We ran DD-r2SCANH with spin-orbit coupling on In₈As₇P [F-43m, no. 216] and found that its theoretical energy gap is 0.46 eV.

We ran r²SCAN on the (110) surface of Ti6IrAu [Pm-3] and found that its γ_surf is 2.17 J/m^2.

We ran strained cells' stresses (r2SCAN+D4) on beta-As2Te3 [R-3m] and found that its longitudinal (P-wave) modulus fed into AMSET is 59 GPa.

We ran r2SCAN+rVV10 on In₃NbTi₄ [I4/mmm, no. 139] and found that its ρ is 7.15 g cm⁻³, its ΔE vs. competing phases is 3 meV/atom, its atomisation energy per atom is 4.54 eV atom⁻¹ and its N(EF) is 0.48 per eV per atom.

When WTi₄C₄N [R-3m, no. 166] is calculated with r²SCAN, the volume is 10.0 Å3/atom.

We ran r²SCAN on the (101) face of Hf₃MgN₄ [C2/m, no. 12] and found that its workfunction is 1.82 eV.

We ran Boltzmann transport at a constant relaxation time (r2SCAN's bands fitted to HSE06's, with spin-orbit coupling) on HfSnO4 [P2/c] (temperature: 600, bands: hse06, doping: 19) and found that its p-type Seebeck coefficient S (10¹⁹ cm⁻³, 600 K, CRTA) is 634 uV/K, its conductivity mass of holes (p = 10¹⁹ cm⁻³, T = 600 K) is 4.12 mₑ, its complexity factor at 600 K under 10¹⁹ cm⁻³ hole doping is 2.2, its power factor S²σ at optimal hole doping at 600 K for a relaxation time of 10 fs is 38.0 μW/(cm K²), its peak thermoelectric power factor (PF) for holes along the most favourable axis at 600 K with a constant relaxation time of 10 fs is 43.3 μW/(cm K²) and its peak σS² along the most favourable axis relative to σS² along the least favourable axis at equal p-type doping (600 K) is 1.3.

We ran Meep, on r2SCAN+rVV10 on ScTe₅ [Cmcm, no. 63] and found that its extinction ratio of the wire grid at 365 nm is 21.0 dB and its wire-grid polarizer transmittance at 365 nm is 67 %.

When GaTa₆C₄ [Cmcm, no. 63] is calculated with r²SCAN, the net spin moment is 0.00 μ_B/atom.

We ran G₀W₀@r2SCAN on Zr3GaC [Pm-3m] and found that its hot-electron lifetime at 2 eV (G0W0) is 4.0 fs, its electron inelastic mean free path λ at 2 eV in the G0W0 approximation is 1.68 nm, its electron inelastic mean free path λ at 5 eV in the G0W0 approximation is 0.4 nm, its hot-hole lifetime at 2 eV (G0W0) is 8.4 fs and its G0W0 hole inelastic mean free path at 2 eV is 2.0 nm.

When La₄SbTe₂ [I-42d, no. 122] is calculated with r2SCAN+rVV10, the net spin moment is 0.00 μ_B/atom.

When Mn₄LuCaSi₄ [P4/mmm, no. 123] is calculated with r²SCAN, the ρ is 5.43 g cm⁻³, the ΔE vs. competing phases is 21 meV/atom, the atomisation energy per atom is 4.33 eV atom⁻¹ and the N(EF) is 0.55 per eV per atom.

We ran HSE on Hg2SiS4 [I-42m] and found that its volume is 25.0 Å3/atom.

When zircon-type VLuO₄ is calculated with r²SCAN, the largest principal value of the r2SCAN BTE lattice thermal conductivity tensor at 300 K is 7.70 W/m·K.

We ran r²SCAN on TaNi5Zn2 [I4/mmm] and found that its ρ is 10.65 g cm⁻³, its ΔE vs. competing phases is -7 meV/atom, its atomisation energy per atom is 4.57 eV atom⁻¹ and its N(EF) is 0.32 per eV per atom.

We ran rev-vdW-DF2 on SnTi₂ [P6₃/mmc, no. 194] and found that its ΔEf is -0.35 eV atom⁻¹.